Calculations on tetragonal VLu2PO8 [I-4m2] with WC (remark: doubtful: it includes the strain energy of another functional's geometry) yield a LuPO4–LuVO4 mixing energy (I41/amd endmembers as reference) of 6.788 meV atom⁻¹.